DFT results

Task: estimate the RPBE on r²SCAN geometries result for Co incorporated on the Si sublattice in ZrSi2 [Cmcm] (energetically preferred site among the inequivalent ones).
Answer: Co magnetic moment 0.59 μ_B

Task: estimate the HSE06 on r²SCAN geometries result for vacancy-mediated migration of Co in IrO2 [P42/mnm] (substituting for Ir, as a complex with a vacant Ir site) (remark: a hybrid on so coarse a k-mesh is unreliable in a metal).
Answer: magnetic moment of Co in the lowest-energy state 3.13 μ_B

Task: estimate the RPBE on r²SCAN geometries result for Co incorporated on the Si sublattice in Mo3Si [Pm-3n].
Answer: Co magnetic moment 0.88 μ_B